Relaxed structures from a DFT study of C on Ge's site next to P on Ge's site in Ge (Fd-3m)

They can include metastable forms and reference structures, such as a clean host or a free molecule. Learned potentials proposed many of the starting structures, and made any amorphous part.

A periodic cell (CGe214P, net moment 1 μB), relaxed in HSE06:
216
Lattice="-16.9712 0.0001 0 -0.0001 16.9732 0 0 0 -16.9735" pbc="T T T"
Ge -4.855 12.019 -16.381
Ge -2.118 14.757 -16.381
Ge -16.266 0.703 -16.268
Ge -10.609 0.689 -16.273
Ge -4.941 0.693 -16.277
Ge -13.425 3.519 -16.265
Ge -7.76 3.538 -16.274
Ge -2.119 3.534 -16.269
Ge -10.59 6.355 -16.265
Ge -4.917 6.401 -16.275
Ge -7.774 9.196 -16.268
Ge -1.992 9.211 -16.283
Ge -16.281 11.893 -16.283
Ge -10.605 12.021 -16.269
Ge -13.472 14.819 -16.275
Ge -7.764 14.843 -16.277
Ge -16.244 6.334 -16.246
Ge -13.404 9.174 -16.246
Ge -6.351 2.114 -14.859
Ge -0.708 2.115 -14.855
Ge -3.527 4.959 -14.859
Ge -6.354 7.784 -14.857
Ge -9.186 10.609 -14.855
Ge -3.484 10.611 -14.905
Ge -12.03 13.429 -14.859
Ge -6.295 13.423 -14.919
Ge -0.71 13.385 -14.906
Ge -3.521 16.197 -14.919
Ge -14.855 16.256 -14.857
Ge -9.185 16.253 -14.859
Ge -12.013 2.106 -14.85
Ge -14.834 4.923 -14.836
Ge -9.177 4.942 -14.85
Ge -11.994 7.764 -14.836
Ge -0.664 7.759 -14.831
Ge -14.829 10.565 -14.831
Ge -2.123 0.668 -13.477
Ge -4.917 9.203 -13.473
Ge -7.739 12.025 -13.477
Ge -16.273 14.819 -13.473
Ge -4.94 14.842 -13.457
Ge -13.436 0.694 -13.438
Ge -7.777 0.706 -13.447
Ge -16.263 3.519 -13.427
Ge -10.601 3.53 -13.438
Ge -4.942 3.539 -13.447
Ge -13.426 6.356 -13.428
Ge -7.765 6.365 -13.438
Ge -2.113 6.362 -13.434
Ge -16.244 9.174 -13.406
Ge -10.59 9.193 -13.427
Ge -13.432 12.014 -13.434
Ge -2.117 12.019 -13.445
Ge -10.609 14.844 -13.447
Ge -14.848 2.106 -12.015
Ge -9.188 2.117 -12.024
Ge -3.527 2.109 -12.047
Ge -12.013 4.943 -12.015
Ge -6.354 4.95 -12.022
Ge -0.701 4.944 -12.017
Ge -14.834 7.764 -11.995
Ge -9.177 7.777 -12.015
Ge -3.527 7.786 -12.031
Ge -12.015 10.602 -12.017
Ge -6.342 10.609 -12.045
Ge -0.704 10.605 -12.024
Ge -14.857 13.429 -12.031
Ge -9.18 13.429 -12.047
Ge -3.532 13.434 -12.031
Ge -0.708 16.244 -12.046
Ge -12.02 16.256 -12.022
Ge -6.36 16.261 -12.04
Ge -16.271 0.689 -10.61
Ge -10.61 0.705 -10.611
Ge -4.951 0.712 -10.625
Ge -13.436 3.53 -10.603
Ge -7.776 3.539 -10.611
Ge -2.122 3.533 -10.605
Ge -16.263 6.355 -10.591
Ge -10.601 6.366 -10.603
Ge -4.942 6.374 -10.611
Ge -13.425 9.193 -10.591
Ge -7.76 9.201 -10.61
Ge -2.119 9.196 -10.607
Ge -16.267 12.021 -10.606
Ge -10.604 12.024 -10.605
Ge -4.947 12.023 -10.614
Ge -13.445 14.844 -10.611
Ge -2.122 14.848 -10.614
Ge -7.783 14.852 -10.625
Ge -12.022 2.117 -9.19
Ge -6.362 2.127 -9.199
Ge -0.708 2.116 -9.188
Ge -14.848 4.942 -9.178
Ge -9.188 4.952 -9.19
Ge -3.527 4.974 -9.181
Ge -12.013 7.778 -9.178
Ge -6.351 7.786 -9.186
Ge -0.708 7.782 -9.187
Ge -14.853 10.609 -9.187
Ge -9.187 10.61 -9.188
Ge -3.534 10.613 -9.193
Ge -12.045 13.429 -9.181
Ge -6.372 13.439 -9.209
Ge -0.712 13.436 -9.193
Ge -14.857 16.253 -9.186
Ge -9.198 16.264 -9.199
Ge -3.538 16.274 -9.209
Ge -13.445 0.706 -7.778
Ge -7.786 0.715 -7.787
Ge -2.13 0.703 -7.776
Ge -16.271 3.538 -7.761
Ge -10.61 3.539 -7.778
Ge -4.951 3.552 -7.784
Ge -13.436 6.365 -7.766
Ge -7.777 6.374 -7.778
Ge -16.266 9.196 -7.776
Ge -10.609 9.201 -7.761
Ge -4.941 9.205 -7.765
Ge -7.774 12.031 -7.775
Ge -2.13 12.031 -7.774
Ge -16.275 14.843 -7.765
Ge -10.623 14.852 -7.784
Ge -4.966 14.868 -7.805
Ge -2.123 6.405 -7.74
Ge -13.475 12.025 -7.74
Ge -14.857 2.114 -6.352
Ge -9.198 2.127 -6.363
Ge -3.538 2.136 -6.373
Ge -12.02 4.95 -6.355
Ge -6.359 4.968 -6.36
Ge -14.855 7.784 -6.355
Ge -9.185 7.786 -6.352
Ge -6.355 10.619 -6.356
Ge -0.71 10.611 -6.365
Ge -9.207 13.439 -6.373
Ge -3.56 13.462 -6.388
Ge -12.039 16.261 -6.36
Ge -6.374 16.276 -6.375
Ge -0.718 16.257 -6.356
Ge -0.707 4.973 -6.343
Ge -3.521 7.847 -6.296
Ge -12.044 10.609 -6.343
Ge -14.917 13.423 -6.296
Ge -10.623 0.712 -4.951
Ge -4.966 0.733 -4.967
Ge -7.783 3.552 -4.951
Ge -4.951 12.058 -4.952
Ge -7.804 14.868 -4.967
Ge -2.157 14.853 -4.952
Ge -16.275 0.693 -4.942
Ge -13.445 3.539 -4.943
Ge -2.122 3.542 -4.948
Ge -16.273 6.401 -4.918
Ge -10.61 6.375 -4.943
Ge -4.94 6.385 -4.941
Ge -13.472 9.203 -4.918
Ge -7.764 9.204 -4.942
Ge -2.118 9.309 -4.856
Ge -16.379 12.019 -4.856
Ge -10.613 12.023 -4.948
Ge -13.455 14.842 -4.941
Ge -6.387 13.462 -3.561
Ge -3.56 16.289 -3.561
Ge -12.045 2.109 -3.528
Ge -6.372 2.137 -3.538
Ge -0.712 2.121 -3.535
Ge -14.857 4.959 -3.528
Ge -9.18 4.974 -3.528
Ge -3.532 4.958 -3.533
Ge -12.03 7.787 -3.528
Ge -6.295 7.847 -3.522
Ge -0.71 7.833 -3.484
Ge -14.903 10.611 -3.484
Ge -9.191 10.613 -3.535
Ge -12.029 13.434 -3.533
Ge -14.917 16.197 -3.522
Ge -9.207 16.274 -3.538
Ge -3.415 10.894 -3.416
Ge -0.992 13.317 -3.416
C -2.463 12.364 -2.463
Ge -4.951 14.853 -2.157
Ge -13.475 0.668 -2.124
Ge -7.774 0.703 -2.13
Ge -2.13 0.702 -2.13
Ge -16.267 3.534 -2.12
Ge -10.604 3.533 -2.123
Ge -4.947 3.542 -2.122
Ge -13.432 6.362 -2.113
Ge -7.739 6.405 -2.124
Ge -2.117 6.373 -2.118
Ge -10.605 9.196 -2.12
Ge -4.855 9.309 -2.118
Ge -13.443 12.019 -2.118
Ge -7.773 12.031 -2.13
Ge -16.379 14.757 -2.118
Ge -10.613 14.849 -2.122
Ge -16.281 9.211 -1.992
Ge -3.415 13.317 -0.993
Ge -14.853 2.115 -0.708
Ge -9.187 2.116 -0.709
Ge -3.534 2.12 -0.712
Ge -12.015 4.944 -0.701
Ge -6.342 4.973 -0.708
Ge -0.704 4.952 -0.704
Ge -14.829 7.759 -0.664
Ge -9.186 7.782 -0.708
Ge -3.484 7.833 -0.71
Ge -12.022 10.605 -0.704
Ge -6.364 10.611 -0.71
P -0.722 10.623 -0.722
Ge -14.903 13.385 -0.71
Ge -9.192 13.436 -0.712
Ge -12.044 16.244 -0.708
Ge -6.356 16.257 -0.718
Ge -0.71 16.266 -0.71
